Calculations on ScFe6Al6 (Immm) (transition: Curie) with r²SCAN linear response yield a Weiss temperature from linear-response exchange parameters of 865 K.